r2SCAN+D3(BJ)-ATM predicts that MgIn2ZrN4 (I-42m) has an E_f of -0.78 eV atom⁻¹.
SevenNet-l3i5 (machine-learned potential) gives ScSb₂Se₂S₂Br (C2/m) an E_f of -0.82 eV atom⁻¹.